Simulation summary

| Crystal | System | Theory | Remark | Result |
|---|---|---|---|---|
| the reaction (CH3)3CNH2* + O* → (CH3)3CNH* + OH* on Mo(110) precovered with 10.7 O per nm² | 1.12 nm² cell | rev-vdW-DF2 | this method missed its lab check on clean surfaces' barriers; the layer has a lower arrangement that the search missed; the layer rearranges into a higher form than its reference, and a lower one may exist | activation energy relative to the separately adsorbed reactants 1.19 eV; transition-state destabilization relative to the clean surface, both energies referenced to the gas (positive = less stable) 0.64 eV |
| reaction Al(N(CH3)2)* + H* → Al* + HN(CH3)2* on Al/Cu-terminated η2-CuAl(001) (axes b < c < a) | - | rev-vdW-DF2 | this method missed its lab check; the saddle is only one stage's, and another may be higher; a lower path, on which other bonds change too, may exist; DFT didn't follow the whole path | activation energy relative to the separately adsorbed reactants 1.59 eV |
| the reaction W(C2H5)Cl4* + H* → WCl4* + C2H6* on W(110) | - | optB88-vdW//rev-vdW-DF2 | the same calculation in rev-vdW-DF2 missed its lab check; only an estimate, as no saddle converged | activation energy relative to the separately adsorbed reactants 1.42 eV |
| reaction Rh(hfac)(CO)2* + O* → Rh(hfac)(CO)* + CO2* on Rh(211) precovered with 5.6 O per nm² | 1.78 nm² cell, hfac: hexafluoroacetylacetonate | r2SCAN+rVV10//rev-vdW-DF2 | the same calculation in rev-vdW-DF2 missed its lab check on clean surfaces' barriers; the layer rearranges into a higher form than its reference, and a lower one may exist; the barrier may be too high, as the path starts above the reactants' lowest state; the barrier may be too low, as DFT didn't follow the whole path; the slab's lower magnetic state isn't used | activation energy relative to the separately adsorbed reactants 1.54 eV |
| reaction Ir(CH2CHCHCH2)(Cp)* + O* → Ir(cyclo[CCHCHCHCH])(CH2CHCHCH2)* + OH* on Ir(111) precovered with 7.4 O per nm² | surface cell area 1.61 nm² | r2SCAN+rVV10//rev-vdW-DF2 | the same calculation in rev-vdW-DF2 missed its lab check on clean surfaces' barriers | activation energy relative to the separately adsorbed reactants 0.87 eV |
| the reaction ZrCp2* + H* → Zr(Cp)* + CpH* on Al-terminated D023-ZrAl3(110) | - | optB88-vdW//rev-vdW-DF2 | the same calculation in rev-vdW-DF2 missed its lab check; the path may rise further; only an estimate, as no saddle converged | activation energy relative to the separately adsorbed reactants 1.24 eV |
| adsorbed ZrBr$_{2}$ reacting with adsorbed H to give adsorbed ZrBr plus adsorbed HBr on the ZrSi$_{2}$(021) surface (axes c < a < b) terminated by Si | - | r2SCAN+rVV10//rev-vdW-DF2 | the same calculation in rev-vdW-DF2 missed its lab check; only an estimate, as no saddle converged; the top lies below the separated reactants or products | activation energy relative to the separately adsorbed reactants 2.24 eV |
| reaction HfCp2Cl2* + Si* → HfCp2Cl* + SiCl* on Si-terminated HfSi(210) (axes b < c < a) | - | rev-vdW-DF2 | this method missed its lab check; only an estimate, as no saddle converged | activation energy relative to the separately adsorbed reactants 0.59 eV |
| reaction Ru(acac)2* + H* → Ru(acac)* + Hacac* on Al/Ru-terminated RuAl(110) | Hacac: acetylacetone (enol), acac: acetylacetonate | r2SCAN+rVV10//rev-vdW-DF2 | the same calculation in rev-vdW-DF2 missed its lab check; the saddle is only one stage's, and another may be higher; DFT didn't follow the whole path; the slab's lower magnetic state isn't used | activation energy relative to the separately adsorbed reactants 2.47 eV |
| NH$_{2}$* + O* → NH* + OH* on Al-terminated NiAl(100) | - | r2SCAN+rVV10//rev-vdW-DF2 | the same calculation in rev-vdW-DF2 missed its lab check | activation energy relative to the separately adsorbed reactants 1.40 eV |
| MoCl$_{4}$* + SiI$_{3}$* -> MoCl$_{3}$* + SiClI$_{3}$* on Si-terminated Mo$_{5}$Si$_{3}$ (110) | - | r2SCAN+rVV10//rev-vdW-DF2 | the same calculation in rev-vdW-DF2 missed its lab check; a bond is so stretched that an adsorbate may be little more than its pieces; close to its periodic image, so may depend on the cell's size; the barrier may be far too high, as the path may not begin at the reactant's lowest pose; the path may not begin at the reactant's pose; only an estimate, as no saddle converged; further bonds break past the saddle | activation energy relative to the separately adsorbed reactants 2.33 eV |
| reaction Ru(CH2CHCHCH2)(PhEt)* + O* → Ru(PhEt)* + CH2CHCHCH2O* on Ru(10-11) | PhEt: ethylbenzene | RPBE//rev-vdW-DF2 | an adsorbate's ring lies on the surface, and has nearly left its metal; the barrier may be far too high, as the path may not begin at the reactant's lowest pose; an earlier saddle may be higher | activation energy relative to the separately adsorbed reactants 2.17 eV |
| elementary step *NiCl$_{2}$ + *Si(CH$_{3}$)$_{3}$ → *NiCl + *SiCl(CH$_{3}$)$_{3}$ on the Ni(111) surface | - | rev-vdW-DF2 | this method missed its lab check; only an estimate, as no saddle converged | activation energy relative to the separately adsorbed reactants 1.59 eV |
| reaction Mo(N(CH3)2)* + H* → Mo* + HN(CH3)2* on Mo/Si-terminated tetragonal MoSi2(110) | - | rev-vdW-DF2 | this method missed its lab check; the saddle is only one stage's, and another may be higher; DFT didn't follow the whole path | activation energy relative to the separately adsorbed reactants 0.88 eV |
| reaction Al(CH$_{3}$CH(CH$_{2}$)CH$_{3}$)* + H* → Al* + CH$_{3}$CH(CH$_{3}$)CH$_{3}$* on Al-terminated Ni$_{2}$Al$_{3}$(10$\bar{1}$1) | - | RPBE//rev-vdW-DF2 | - | activation energy relative to the separately adsorbed reactants 1.86 eV |
| *CH$_{3}$OH + *F → *CH$_{3}$O + *HF on Pt(111) | - | RPBE//rev-vdW-DF2 | a lower minimum lies just before the saddle; the top lies below the separated reactants or products | activation energy relative to the separately adsorbed reactants 0.04 eV |
| SiH$_{4}$* + F* → SiH$_{3}$* + HF* on NbSi$_{2}$(10$\bar{1}$2) (Si termination, precovered with 16.3 F per nm²) | surface cell area 1.53 nm² | optB88-vdW//rev-vdW-DF2 | the same calculation in rev-vdW-DF2 missed its lab check on clean surfaces' barriers; the surface itself rearranges; it may split as it lands; the layer rearranges into a higher form than its reference, and a lower one may exist; the layer has a lower arrangement that the search missed; may include a further rebuilding of the surface; only an estimate, as no saddle converged | activation energy relative to the separately adsorbed reactants 3.12 eV |
| reaction Ti(CH3)Cl3* + Si* → Ti(CH3)Cl2* + SiCl* on Si/Ti-terminated C54-TiSi2(131) (axes a < b < c) | - | optB88-vdW//rev-vdW-DF2 | the same calculation in rev-vdW-DF2 missed its lab check; the barrier may be too low, as DFT didn't follow the whole path | activation energy relative to the separately adsorbed reactants 0.93 eV |
| reaction CuI* + H* → Cu* + HI* on Al-terminated θ-CuAl2(001) precovered with 19.2 H per nm² | surface cell area 1.46 nm² | RPBE//rev-vdW-DF2 | the layer rearranges into a higher form than its reference, and a lower one may exist; the path's real top is probably higher; only an estimate, as no saddle converged | activation energy relative to the separately adsorbed reactants 1.72 eV |
| the reaction H2* + Cl* → HCl* + H* on Si-terminated tetragonal WSi2(112) precovered with 8.0 Cl per nm² | 1.24 nm² cell | optB88-vdW//rev-vdW-DF2 | the same calculation in rev-vdW-DF2 missed its lab check on clean surfaces' barriers; the surface itself rearranges; the layer rearranges into a lower form than its reference; the layer has a lower arrangement that the search missed; the barrier may be too high, as the path starts above the reactants' lowest state; may include a further rebuilding of the surface; DFT didn't follow the whole path | activation energy relative to the separately adsorbed reactants 1.52 eV |
| reaction Hf(NH)I$_{2}$* + H* → Hf(NH)I* + HI* on the Hf/N-terminated HfN(100) surface | - | RPBE//rev-vdW-DF2 | a lower minimum lies just before the saddle; the saddle is mainly another motion than the bond's breaking; a reactant or product has no intact minimum | activation energy relative to the separately adsorbed reactants 3.02 eV |
| AlH(CH$_{3}$)$_{2}$Cl* + TiCl$_{3}$* -> Ti(CH$_{3}$)Cl$_{3}$* + AlH(CH$_{3}$)Cl* on Al-terminated Al$_{3}$Ti (110) | - | r2SCAN+rVV10//rev-vdW-DF2 | the same calculation in rev-vdW-DF2 missed its lab check; may include the slab's own magnetism; a lower path, on which other bonds change too, may exist | activation energy relative to the separately adsorbed reactants 0.86 eV |
| *H$_{2}$O$_{2}$ + *Cl → *OOH + *HCl on Co(0001) | - | rev-vdW-DF2 | this method missed its lab check; only an estimate, as no saddle converged; a reactant or product has no intact minimum | activation energy relative to the separately adsorbed reactants 1.15 eV |
| reaction SiH4* + F* → SiH3* + HF* on Si-terminated MnP-type RhSi(011) (axes b < a < c) precovered with 10.1 F per nm² | surface cell area 1.58 nm² | optB88-vdW//rev-vdW-DF2 | the same calculation in rev-vdW-DF2 missed its lab check on clean surfaces' barriers; the surface itself rearranges; the layer rearranges into a lower form than its reference; an adsorbed state may be short-lived; it may split as it lands; the layer has a lower arrangement that the search missed; the barrier may be too high, as the path starts above the reactants' lowest state; may include a further rebuilding of the surface | activation energy relative to the separately adsorbed reactants 2.55 eV |
| reaction Si3H8* + Cl* → SiH3SiH2SiH2* + HCl* on Ru/Si-terminated CsCl-type RuSi(110) precovered with 7.2 Cl per nm² | surface cell area 0.97 nm² | r2SCAN+rVV10//rev-vdW-DF2 | the same calculation in rev-vdW-DF2 missed its lab check on clean surfaces' barriers; the surface itself rearranges; the layer rearranges into a higher form than its reference, and a lower one may exist; it may split as it lands; the barrier may be too high, as the path starts above the reactants' lowest state; the barrier may be too low, as DFT didn't follow the whole path | activation energy relative to the separately adsorbed reactants 2.74 eV |